MgAlF6 (Fm-3m); r2SCAN (remark: may be too low, without LO-TO splitting); phonon cutoff frequency 623 cm-1
orthorhombic silicon diarsenide; r2SCAN+rVV10; phonon cutoff frequency 445 cm-1; mean phonon frequency 225 cm-1; Debye temp. (from avg. phonon frequency) 431 K; widest gap in the phonon density of states 97 cm-1; zero-point energy correction 41.8 meV/atom; specific isochoric heat capacity c_v at T = 298 K 0.373 kJ/(kg K)
NiVP (Pnma, #62); r2SCAN; phonon cutoff frequency 420 cm-1; mean phonon frequency 261 cm-1; Debye temp. (from avg. phonon frequency) 501 K; widest gap in the phonon density of states 73 cm-1; zero-point energy correction 48.6 meV/atom; specific isochoric heat capacity c_v at T = 298 K 0.462 kJ/(kg K)
In2CaF8 (C2/m, #12); r2SCAN; phonon cutoff frequency 627 cm-1; frequency of the uppermost LO branch as q → 0 627 cm-1; mean phonon frequency 261 cm-1; Debye temp. (from avg. phonon frequency) 500 K; widest gap in the phonon density of states 57 cm-1; zero-point energy correction 48.5 meV/atom
Y3(BO3)S3 (P-1); r2SCAN; phonon cutoff frequency 1351 cm-1; frequency of the uppermost LO branch as q → 0 1351 cm-1; mean phonon frequency 354 cm-1; Debye temp. (from avg. phonon frequency) 680 K; widest gap in the phonon density of states 297 cm-1; zero-point energy correction 65.9 meV/atom
D022 Pd3Nb; r2SCAN; phonon cutoff frequency 223 cm-1; mean phonon frequency 150 cm-1; Debye temp. (from avg. phonon frequency) 287 K; widest gap in the phonon density of states 0 cm-1; zero-point energy correction 27.8 meV/atom; specific isochoric heat capacity c_v at T = 298 K 0.231 kJ/(kg K)
LiGe2N3 (Cmc21, #36); r2SCAN; phonon cutoff frequency 957 cm-1; frequency of the uppermost LO branch as q → 0 957 cm-1; mean phonon frequency 458 cm-1; Debye temp. (from avg. phonon frequency) 879 K; widest gap in the phonon density of states 94 cm-1; zero-point energy correction 85.2 meV/atom
AgCrP2O8 (P-1, #2); r2SCAN+U (remark: may be too low, without LO-TO splitting); phonon cutoff frequency 1084 cm-1
Nb7TaLi8O24 (R3, #146); r2SCAN; phonon cutoff frequency 893 cm-1; mean phonon frequency 375 cm-1; Debye temp. (from avg. phonon frequency) 719 K; widest gap in the phonon density of states 149 cm-1; zero-point energy correction 69.7 meV/atom; specific isochoric heat capacity c_v at T = 298 K 0.593 kJ/(kg K)
BiCoO5P (P21/c, #14); r2SCAN+U; phonon cutoff frequency 1112 cm-1; mean phonon frequency 413 cm-1; Debye temp. (from avg. phonon frequency) 793 K; widest gap in the phonon density of states 338 cm-1; zero-point energy correction 76.9 meV/atom; specific isochoric heat capacity c_v at T = 298 K 0.377 kJ/(kg K)
UFe3B2 (P6/mmm); r2SCAN; phonon cutoff frequency 667 cm-1; mean phonon frequency 303 cm-1; Debye temp. (from avg. phonon frequency) 581 K; widest gap in the phonon density of states 33 cm-1; zero-point energy correction 56.4 meV/atom; specific isochoric heat capacity c_v at T = 298 K 0.285 kJ/(kg K)
V2Fe2O7 (C2/m, #12); r2SCAN+U; phonon cutoff frequency 974 cm-1; frequency of the uppermost LO branch as q → 0 974 cm-1; mean phonon frequency 366 cm-1; Debye temp. (from avg. phonon frequency) 702 K; widest gap in the phonon density of states 127 cm-1; zero-point energy correction 68.1 meV/atom
K2GeSe3 (P-1, #2); r2SCAN+rVV10; phonon cutoff frequency 334 cm-1; frequency of the uppermost LO branch as q → 0 334 cm-1; mean phonon frequency 129 cm-1; Debye temp. (from avg. phonon frequency) 247 K; widest gap in the phonon density of states 34 cm-1; zero-point energy correction 24.0 meV/atom
IrMgSr2O6 (Fm-3m, #225); r2SCAN (remark: has imaginary modes; may be too low, without LO-TO splitting); phonon cutoff frequency 818 cm-1
CsRbSnTeS2 (C2/m); r2SCAN+rVV10; phonon cutoff frequency 395 cm-1; frequency of the uppermost LO branch as q → 0 395 cm-1; mean phonon frequency 123 cm-1; Debye temp. (from avg. phonon frequency) 236 K; widest gap in the phonon density of states 51 cm-1; zero-point energy correction 22.9 meV/atom
AlNi4Zr5 (P4/m, #83); r2SCAN; phonon cutoff frequency 301 cm-1; mean phonon frequency 162 cm-1; Debye temp. (from avg. phonon frequency) 310 K; widest gap in the phonon density of states 32 cm-1; zero-point energy correction 30.1 meV/atom; specific isochoric heat capacity c_v at T = 298 K 0.328 kJ/(kg K)
AlCl3 (C2/m); r2SCAN+rVV10; phonon cutoff frequency 496 cm-1; frequency of the uppermost LO branch as q → 0 496 cm-1; mean phonon frequency 233 cm-1; Debye temp. (from avg. phonon frequency) 446 K; widest gap in the phonon density of states 12 cm-1; zero-point energy correction 43.2 meV/atom
vanadium arsenide (Cmcm, #63); r2SCAN; phonon cutoff frequency 332 cm-1; mean phonon frequency 206 cm-1; Debye temp. (from avg. phonon frequency) 394 K; widest gap in the phonon density of states 0 cm-1; zero-point energy correction 38.2 meV/atom; specific isochoric heat capacity c_v at T = 298 K 0.363 kJ/(kg K)
Co2LiO4 (P2/m, #10); r2SCAN+U; phonon cutoff frequency 703 cm-1; frequency of the uppermost LO branch as q → 0 690 cm-1; mean phonon frequency 433 cm-1; Debye temp. (from avg. phonon frequency) 830 K; widest gap in the phonon density of states 0 cm-1; zero-point energy correction 80.4 meV/atom
rock-salt rubidium hydride (Fm-3m, #225); r2SCAN+rVV10; phonon cutoff frequency 766 cm-1; frequency of the uppermost LO branch as q → 0 766 cm-1; mean phonon frequency 322 cm-1; Debye temp. (from avg. phonon frequency) 618 K; widest gap in the phonon density of states 376 cm-1; zero-point energy correction 59.9 meV/atom
CrAl2S4 (I-4, #82); r2SCAN; phonon cutoff frequency 503 cm-1; frequency of the uppermost LO branch as q → 0 503 cm-1; mean phonon frequency 262 cm-1; Debye temp. (from avg. phonon frequency) 503 K; widest gap in the phonon density of states 35 cm-1; zero-point energy correction 48.8 meV/atom
Ni6O7 (P-1, #2); r2SCAN+U; phonon cutoff frequency 602 cm-1; frequency of the uppermost LO branch as q → 0 589 cm-1; mean phonon frequency 348 cm-1; Debye temp. (from avg. phonon frequency) 667 K; widest gap in the phonon density of states 0 cm-1; zero-point energy correction 64.7 meV/atom
BaHfB2O6 (R-3c, #167); r2SCAN; phonon cutoff frequency 1405 cm-1; frequency of the uppermost LO branch as q → 0 1405 cm-1; mean phonon frequency 496 cm-1; Debye temp. (from avg. phonon frequency) 952 K; widest gap in the phonon density of states 234 cm-1; zero-point energy correction 92.3 meV/atom
Gd2Ba2Si4O13 (C2/c, #15); r2SCAN; phonon cutoff frequency 1085 cm-1; frequency of the uppermost LO branch as q → 0 1085 cm-1; mean phonon frequency 432 cm-1; Debye temp. (from avg. phonon frequency) 828 K; widest gap in the phonon density of states 108 cm-1; zero-point energy correction 80.3 meV/atom
Ba2CrN3 (P-1); r2SCAN; phonon cutoff frequency 866 cm-1; frequency of the uppermost LO branch as q → 0 864 cm-1; mean phonon frequency 317 cm-1; Debye temp. (from avg. phonon frequency) 609 K; widest gap in the phonon density of states 143 cm-1; zero-point energy correction 59.0 meV/atom
C15 Co2Ta; r2SCAN; phonon cutoff frequency 380 cm-1; mean phonon frequency 190 cm-1; Debye temp. (from avg. phonon frequency) 364 K; widest gap in the phonon density of states 0 cm-1; zero-point energy correction 35.3 meV/atom; specific isochoric heat capacity c_v at T = 298 K 0.231 kJ/(kg K)
double perovskite Ba2ScTaO6 (Fm-3m); r2SCAN; phonon cutoff frequency 812 cm-1; mean phonon frequency 301 cm-1; Debye temp. (from avg. phonon frequency) 577 K; widest gap in the phonon density of states 140 cm-1; zero-point energy correction 55.9 meV/atom; specific isochoric heat capacity c_v at T = 298 K 0.342 kJ/(kg K)
Ca10As6O24Se (P-3, #147); r2SCAN; phonon cutoff frequency 911 cm-1; frequency of the uppermost LO branch as q → 0 911 cm-1; mean phonon frequency 362 cm-1; Debye temp. (from avg. phonon frequency) 694 K; widest gap in the phonon density of states 285 cm-1; zero-point energy correction 67.2 meV/atom
dicalcium plumbide (Pnma, #62); r2SCAN; phonon cutoff frequency 213 cm-1; mean phonon frequency 118 cm-1; Debye temp. (from avg. phonon frequency) 226 K; widest gap in the phonon density of states 7 cm-1; zero-point energy correction 21.9 meV/atom; specific isochoric heat capacity c_v at T = 298 K 0.252 kJ/(kg K)
vanadium monosulfide (Cmcm, #63); r2SCAN; phonon cutoff frequency 373 cm-1; mean phonon frequency 243 cm-1; Debye temp. (from avg. phonon frequency) 466 K; widest gap in the phonon density of states 29 cm-1; zero-point energy correction 45.2 meV/atom; specific isochoric heat capacity c_v at T = 298 K 0.532 kJ/(kg K)
antiperovskite AlCe3C; r2SCAN; phonon cutoff frequency 352 cm-1; mean phonon frequency 149 cm-1; Debye temp. (from avg. phonon frequency) 286 K; widest gap in the phonon density of states 90 cm-1; zero-point energy correction 27.7 meV/atom; specific isochoric heat capacity c_v at T = 298 K 0.257 kJ/(kg K)
InBiBa2S5 (Cmc21, #36); r2SCAN+rVV10; phonon cutoff frequency 347 cm-1; frequency of the uppermost LO branch as q → 0 347 cm-1; mean phonon frequency 157 cm-1; Debye temp. (from avg. phonon frequency) 301 K; widest gap in the phonon density of states 12 cm-1; zero-point energy correction 29.2 meV/atom